Calculated properties

[RPBE//rev-vdW-DF2] the reaction MoF6* + Si* → MoF5* + SiF* on Si-terminated tetragonal MoSi2(112) precovered with 16.9 Si per nm², 1.24 nm² cell (remark: the layer rearranges into a lower form than its reference; the surface itself rearranges; the layer has a lower arrangement that the search missed; the path may rise further; only an estimate, as no saddle converged): activation barrier from the separately adsorbed reactants = 1.44 eV
[PBE0-D3(BJ)//ωB97X-D3(BJ)] the product complex of the gas-phase protolysis Ti(N(CH3)2)4 + HCl → Ti(N(CH3)2)3Cl + HN(CH3)2, singlet (remark: not checked against measurements): enthalpy at 298 K relative to the separated reactants = -136.0 kJ/mol
[r²SCAN+rVV10//rev-vdW-DF2] the reaction CH2NH2* → CH2NH* + H* on Si-terminated C54-TiSi2(111) (remark: not checked against measurements): reaction energy (each species adsorbed separately) = -0.32 eV
[r²SCAN on HSE06 geometries] β-gallium sesquioxide, W_Ga, charge +2, spin 1/2, on the Ga site with 6 O at a mean 2.00 Å, about Cs symmetry, nucleus: O with 1 W at 1.91 Å and 2 Ga at 1.93 Å, 1.91 Å from the atom with the most spin (remark: in a test radical the isotropic part was over 25% off the all-electron value): isotropic ¹⁷O hyperfine coupling a = 2.41 MHz, axial ¹⁷O hyperfine coupling b (A∥ = a + 2b) = 1.63 MHz
[TASK] an O vacancy near the interface of amorphous Al2O3 on amorphous In3GaZn2O8, 1.3 Å into the amorphous Al2O3 from interface 1 (remark: one site in one model; shallow levels aren't counted; a nearby site is lower; a lower state of another sort isn't counted; a lower structure may be missing): stable charge across the gap of amorphous In3GaZn2O8 = 2 e
[r²SCAN+rVV10] a free-standing (001) film of 6 cation layers cut from polar orthorhombic (Pca21) HfO2, polar axis c, 1×2 cell, with 1 × (F⁻ added on the positive face and O replaced by F on the negative face) per 52 Å² cell (remark: not checked against measurements): mean bond length in cation layer 1 (counted from the polarization's positive face) = 2.057 Å, mean bond length in cation layer 2 (counted from the polarization's positive face) = 2.126 Å, mean bond length in cation layer 3 (counted from the polarization's positive face) = 2.118 Å, mean bond length in cation layer 4 (counted from the polarization's positive face) = 2.124 Å, mean bond length in cation layer 5 (counted from the polarization's positive face) = 2.145 Å, mean bond length in cation layer 6 (counted from the polarization's positive face) = 2.056 Å
[rev-vdW-DF2//r²SCAN+rVV10] methylated a-SiO2 representing SiOCH, with surface densities of 2.8 nm⁻² for Si-CH3 and 1.4 nm⁻² for OH, bis(ethylcyclopentadienyl)ruthenium adsorbed on a full inhibitor layer of HCOOH (bound by HCOOH + OH* → CHO2* + H2O; 1.4 per nm²), less one molecule per cell,, 1.45 nm² cell (remark: not checked against measurements; one patch of a glass that a learned potential made; the slab may have a lower form): molecular adsorption energy (negative if bound) = -0.59 eV
[transition-state theory on PBEsol with r²SCAN+rVV10's prefactor] a single Ru adatom on Mo(110) with Au in a quarter of its top layer (remark: not checked against measurements; the added element's arrangement is assumed; the prefactor is assumed, and may be tenfold off): rate per path of exchange with a surface atom (25 °C) = 0.052 s⁻¹, rate per path of exchange with a surface atom (100 °C) = 28 s⁻¹, rate per path of exchange with a surface atom (250 °C) = 37000 s⁻¹, rate per path of exchange with a surface atom (400 °C) = 2e+06 s⁻¹
[BEEF-vdW on rescaled rev-vdW-DF2 geometries] layer of atomic O on the Ru/Si-terminated CsCl-type RuSi(110) surface, 5.5 O atoms/nm² (remark: the same calculation in rev-vdW-DF2 missed its lab check on pure metals; the layer reconstructs the surface, and other reconstructions may be lower): mean adsorption energy per O atom (O taken from gaseous H2O minus H2, negative if exothermic) = -0.19 eV
[LAK on r²SCAN geometries] amorphous InGaZnO4 (cooled at 270 K/ps), interstitial H (charge 0; as H on metal; nearest metals Zn at 1.8 Å, Ga at 2.3 Å, Zn at 2.4 Å, Ga at 2.5 Å and Ga at 3.3 Å) (remark: not checked against measurements; a learned potential made the glass; the structure isn't a minimum in HSE06; this form is never the stable one in HSE06): standard deviation of the whole ESR pattern from In, Ga and H hyperfine splittings = 18.5 mT, standard deviation of the whole ESR pattern from In, Ga and H hyperfine splittings (without the nucleus that adds most) = 4.1 mT, participation ratio of the spin (as a share of a cell of about 170 atoms) = 0.033
[optB88-vdW//rev-vdW-DF2] adsorbed CN on the Si-terminated (111) surface of CoSi2 at a preadsorbed Si coverage of 16.1 atoms nm⁻², 1.12 nm² cell (remark: the same calculation in rev-vdW-DF2 missed its lab check on clean surfaces): formation energy (against CH4(g), NH3(g) and H2(g)) = 2.38 eV, change in adsorption energy from the clean surface (positive if weaker) = -0.05 eV
[r²SCAN + Boltzmann transport with a constant relaxation time] Y5Ge3C (space group P6_3/mcm), r2SCAN structure (remark: this method missed its lab check on Hall coefficients for a constant mean free path; so anisotropic that a polycrystal's value can lie far from the mean): ordinary weak-field Hall coefficient at 295 K (negative if electron-like) (field along a) = 7.72 ×10⁻¹⁰ m³/C, ordinary weak-field Hall coefficient at 295 K (negative if electron-like) (field along c) = -59.0 ×10⁻¹⁰ m³/C, ordinary weak-field Hall coefficient at 295 K (negative if electron-like) (averaged over directions) = -14.5 ×10⁻¹⁰ m³/C
[LDA] wurtzite AlN with Ca on 16.7% of the cation sites and Ti on 16.7% of the cation sites, stress-free, one quasi-random Al32Ca8Ti8N48 cell, uniform polarization reversal through the layered hexagonal structure (remark: the same calculation in r2SCAN+rVV10 missed its lab check; real films switch at far lower fields): intrinsic coercive field from the path's steepest slope (forward) = 17.8 MV/cm, intrinsic coercive field from the path's steepest slope (backward) = 15.6 MV/cm
[PBE0-D3(BJ)/SMD//B3LYP-D4 with no outer waters] aqueous conversion of [LaCl2(H2O)7]⁺ (capped square antiprismatic, singlet) to [LaCl2(H2O)6]⁺ (dodecahedral, singlet), balanced by liquid water (remark: not checked against measurements): standard Gibbs energy change at 25 °C = -2.7 kJ/mol
[transition-state theory on rev-vdW-DF2//r²SCAN+rVV10] bare W(110), reaction HfCp(NMe2)3 → C11H22HfN3* + H* (by C-H scission; HfCp(NMe2)3 = (cyclopentadienyl)tris(dimethylamido)hafnium) at a full inhibitor layer of butanethiol (bound by BuSH → C4H9* + S* + ½ H2; 2.7 per nm²), less one molecule per cell,, 1.48 nm² cell, gas at 10 Pa (remark: not checked against measurements; an unconfirmed saddle; assumes that the H is carried off; with estimated vibrations): log10 of the net rate per site in s⁻¹, ignoring competing reactions (150 °C) = 3.3, log10 of the net rate per site in s⁻¹, ignoring competing reactions (250 °C) = 1.4, log10 of the net rate per site in s⁻¹, ignoring competing reactions (350 °C) = 0.0
[RPBE] single Rh adatom on the Rh_0.75Al_0.25 surface alloy on Rh(111) (alloyed in the top layer only) (remark: not checked against measurements; the added element's arrangement is assumed): hopping diffusion barrier in the easiest direction = 0.373 eV
[LC-ωPBE-D3(BJ)/SMD//B3LYP-D4] HF2⁻-induced splitting of In(OH)2(H2O)-PH2 (InP model cluster) at its In–P bond under aqueous conditions, 3 further explicit waters, etchant at 1 mol/L, a path on which the metal first binds the new group (remark: this method missed its lab check; includes the metal's uptake of water; the metal may hold too few waters): Gibbs energy of the reactant complex relative to the separated reactants (25 °C) = -13.5 kJ/mol, Gibbs energy of the first transition state relative to the separated reactants (In-F forms, 25 °C) = 8.8 kJ/mol, Gibbs energy of the first intermediate relative to the separated reactants (with the bond whole and a new group other than water on the metal, 25 °C) = -23.6 kJ/mol, Gibbs energy of the second transition state relative to the separated reactants (H transfer, 25 °C) = 34.9 kJ/mol, Gibbs energy of the second intermediate relative to the separated reactants (with the bond whole and a new group other than water on the metal, 25 °C) = 3.0 kJ/mol, Gibbs energy of the third transition state relative to the separated reactants (In-P breaks, 25 °C) = 13.1 kJ/mol
[rev-vdW-DF2] Ru(CH3C(O)CHC(CH2)O)(acac)2 adsorbed on Ru(10-11), acac: acetylacetonate (remark: close to its periodic image, so may depend on the cell's size): net Bader charge on the adsorbate = -1.65 e, work function change on adsorption (one adsorbate per 1.59 nm²) = -1.56 eV, highest harmonic wavenumber of the adsorbate = 3113 cm-1
[r²SCAN+rVV10] monoclinic (P21/c) ZrO2 with Lu on 6.25% of the cation sites and compensating vacancies on 1.56% of the O sites, clamped to the polar phase's (001) plane at +2% biaxial strain, in its own lowest orientation, one quasi-random Zr30Lu2O63 cell (remark: not checked against measurements): mean static permittivity (at fixed strain) = 19.2, static permittivity normal to the film (at fixed strain, with its long axis in the film's plane and its twofold axis in the film's plane) = 21.6, mean optical permittivity = 4.78, lowest principal static permittivity (at fixed strain) = 16.3, middle principal static permittivity (at fixed strain) = 19.6, highest principal static permittivity (at fixed strain) = 21.6
[ωB97M-V/SMD//B3LYP-D4] aqueous oxidation of the Si-H bond of Si(OSiH3)(SiH3)(OH)-H (a cluster model of silicon with oxygen) by H2O2, 3 further explicit waters, etchant at 1 mol/L, multistep oxidation (remark: this method missed its lab check; in ωB97M-V/SMD it lies below a neighboring minimum, so is no barrier from that side): Gibbs energy of the first transition state relative to the separated reactants (Si-O forms and H transfer, 25 °C) = 58.6 kJ/mol
[ωB97M-V//ωB97X-D3(BJ)] gaseous CF3CH=CF2, name: 1,1,3,3,3-pentafluoropropene: C 2p share of the orbital emptied by vertical ionization = 71 %, F 2p share of the orbital emptied by vertical ionization = 23 %, share of the orbital emptied by vertical ionization that lies outside the free atoms' occupied shells = 6 %, root-mean-square radius of the orbital emptied by vertical ionization = 1.4 Å
[r²SCAN+rVV10] a free-standing (112) film of 8 cation layers cut from tetragonal (P42/nmc) ZrO2, indexed on a 3.6 × 3.6 × 5.2 Å cell, with 3 NH3 taken up on each face per 37 Å² cell (remark: not checked against measurements; it may have no barrier to the lower form; only metastable): effective coordination number in cation layer 1 (counted from the surface, mean of both faces) = 6.2, effective coordination number in cation layer 2 (counted from the surface, mean of both faces) = 6.6, effective coordination number in cation layer 3 (counted from the surface, mean of both faces) = 6.8, effective coordination number in cation layer 4 (counted from the surface, mean of both faces) = 6.6
[ωB97X-D3(BJ)] reactant complex of the gas-phase abstraction Ru(EtCp)2 + H → Ru(cyclo[C(CHCH3)CHCHCHCH])(EtCp) + H2, doublet: entropy at 298 K and 1 bar relative to the separated reactants = -60.6 J/(mol K), total Hirshfeld charge on the first reactant's atoms = -0.03 e, net spin population on the first reactant's atoms = 0.04
[RPBE//rev-vdW-DF2] surface reaction Ni(CO)3_ads → Ni(CO)2_ads + CO_ads at the Al/Ni-terminated (110) surface of NiAl: activation barrier from the adsorbed reactant = 0.29 eV
[rev-vdW-DF2//r²SCAN+rVV10] InP(100)-(2×2), ending in P dimers with one H each, etch step *In + *PH + HF(g) + H2O(g) → *In-F + *PH-H + H2O(g) (HF splitting its H-F bond over In and PH, with H2O as the proton's relay), 1.39 nm² cell (remark: not checked against measurements): activation barrier (from the adsorbed state) = 0.76 eV, transition-state energy (relative to the separated reactants) = -0.21 eV, reverse barrier (from the adsorbed products) = 0.77 eV
[PBE0-D3(BJ)//ωB97X-D3(BJ)] gas-phase ion-pair formation e⁻ + SiMeCl2 → SiMeCl⁺ + Cl⁻ + e⁻ (remark: not checked against measurements): thermochemical threshold energy at 0 K = 8.41 eV
[harmonic transition-state theory on rev-vdW-DF2] *NH3 → *NH2 + *H on the Al/Co-terminated CoAl(110) facet (remark: this method missed its lab check on barriers): log10 of the forward rate constant in s⁻¹ (200 °C) = 4.1, log10 of the forward rate constant in s⁻¹ (300 °C) = 5.5, log10 of the forward rate constant in s⁻¹ (400 °C) = 6.6, log10 of the backward rate constant in s⁻¹ (300 °C, per site at unit coverages) = 1.3, log10 of the reaction probability per collision from the gas (300 °C) = -2.5
[PBE0-D3(BJ)//ωB97X-D3(BJ)] gas-phase dissociation MgCl(OiPr) → MgCl + OiPr (remark: not checked against measurements): bond dissociation energy at 0 K = 3.82 eV
[RPBE ΔSCF on r²SCAN+rVV10 geometries] pristine iridium (111) substrate, surface Ir atom (bonded to 9 Ir, and to Cl of the adsorbate; 0.1 Å above the adsorbate-free surface's top heavy atom; one of 2 alike) beside intact adsorbed MoCl5, coverage 0.98 per nm² (remark: its lab check passed, but had no case like this; may be in another magnetic state): core-level Ir 4f7/2 binding energy (from the Fermi level, calibrated to one measured line) = 60.50 eV, core-level Ir 4f7/2 binding-energy shift (relative to the substrate's own line) = -0.31 eV
[PBE0-D3(BJ)//ωB97X-D3(BJ)] dissociative ionization of gaseous TaCl2(NH2) to TaCl2⁺ + NH2 + 2e⁻ by electron impact (remark: not checked against measurements; a ground state's spin is unsure): thermochemical threshold energy at 0 K = 12.09 eV
[optB88-vdW//rev-vdW-DF2] CH2C adsorbed on N/Ti-terminated TiN(100) (remark: the same calculation in rev-vdW-DF2 missed its lab check): formation energy (against CH4(g) and H2(g)) = 3.23 eV
[scalar-relativistic r²SCAN] an isolated pair of neutral Cd and Xe atoms, lowest electronic state found, positive if the Xe end is positive: dipole moment (0.8 Å apart) = -0.34 D, dipole moment (0.9 Å apart) = -0.23 D, dipole moment (1 Å apart) = 2.03 D, dipole moment (1.1 Å apart) = 3.20 D, dipole moment (1.2 Å apart) = 3.80 D, dipole moment (1.3 Å apart) = 4.14 D